First-principles data

revPBE run on Ag3Hg in #221, same cell size and shape as Ti3Hg finished: DOS within ~0.2 eV of EF = 0.249 states/eV per atom, average electron speed at the Fermi level = 13.40 10⁵ m/s
DFT-r2SCAN run on WMoN2 in Imm2, +1.6% biaxial strain in the (010) plane, other dimensions held finished: DOS within ~0.2 eV of EF = 0.408 states/eV per atom, E(ε) − E(0) = 10.92 meV/atom, average in-plane stress (σxx + σyy)/2 (tensile > 0) = 10.82 GPa
DFT-PBEsol run on half-Heusler IrMnSb in F-43m finished: DOS within ~0.2 eV of EF = 0.433 states/eV per atom, average electron speed at the Fermi level = 4.287 10⁵ m/s, spin polarization near the Fermi level = 66.36 %, Hill shear modulus = 44.96 GPa, Young's modulus E in the Hill approximation = 123.2 GPa, C11 = 208.2 GPa
DFT-r2SCAN run on LiHg3 in #194, under biaxial strain of +3.6% in the (0001) plane finished: DOS within ~0.2 eV of EF = 0.283 states/eV per atom
DFT-PBEsol run on CaRu2P2 in I4/mmm finished: DOS within ~0.2 eV of EF = 0.287 states/eV per atom, direction-averaged Drude plasma frequency = 4.225 eV, ab-plane unscreened plasma frequency = 3.884 eV, unscreened plasma frequency along c = 4.835 eV, orientationally averaged ρλ figure of merit = 17.27 10⁻¹⁶ Ω m², ρλ figure of merit for basal-plane transport = 20.29 10⁻¹⁶ Ω m²
DFT-PBE run on MnFeCoNi in #10, under biaxial strain of -2.25% in the (001) plane finished: DOS within ~0.2 eV of EF = 1.515 states/eV per atom, average electron speed at the Fermi level = 2.250 10⁵ m/s, spin polarization near the Fermi level = 8.65 %, largest on-site spin moment = 1.924 μB, average in-plane stress (σxx + σyy)/2 (tensile > 0) = -8.608 GPa
optB88-vdW run on FePd4 in #166, same cell size and shape as FeCu4 finished: DOS within ~0.2 eV of EF = 1.013 states/eV per atom, spin polarization near the Fermi level = -7.89 %, largest on-site spin moment = 2.687 μB
DFT-PBE run on LiInSnSb2 in #115 finished: DOS within ~0.2 eV of EF = 0.409 states/eV per atom